Calculated properties

With HSE06 (partly with r2SCAN force constants) + T-matrix and Boltzmann transport, we obtain for F on the Te site in zinc telluride (ZnTe) (charge state +1, off-center F, free-carrier scattering neglected, defect concentration 1×10²⁰ cm⁻³) (remark: the same calculation in r2SCAN missed its lab check on dopants that give free carriers; the defect's scattering is probably a little low) a κL (300 K, defect IFC perturbation only) of 6.46 W/mK.
With HSE06 (partly with r2SCAN force constants) + T-matrix and Boltzmann transport, we obtain for Pb on the C site in beta-silicon carbide (q = +3, 3 unpaired spins, without phonon-carrier scattering) (remark: the same calculation in r2SCAN missed its lab check on dopants that give free carriers; the defect's scattering is probably a little low; leaves out scattering by the defect's spin or reorientation; from a small supercell, whose images affect the defect strongly) a lattice contribution to the thermal conductivity at 300 K with 1 × 10¹⁷ defects per cm³ of 537 W/mK, a lattice thermal conductivity κL (300 K, 1e18 defects/cm³) of 514 W/mK, a phononic thermal conductivity at 300 K with 1 × 10¹⁹ defects per cubic centimetre of 388 W/mK and a lattice thermal conductivity at 300 K for a defect concentration of 1 × 10²⁰ cm⁻³ of 150 W/mK.